Simulation summary

According to DFT (r2SCAN), Ti₂GaC (R3m) has a heat of formation of -0.8 eV atom⁻¹.